First-principles data

Crystal; Symmetry; Method; Remark; top zone-centre optical mode [1/cm]
In2SbSe; P4/mmm; DFT-r2SCAN; without LO-TO splitting; 164
Ti4NiCu; P4/mmm; PET-OMat-S (machine-learned potential); without LO-TO splitting; 304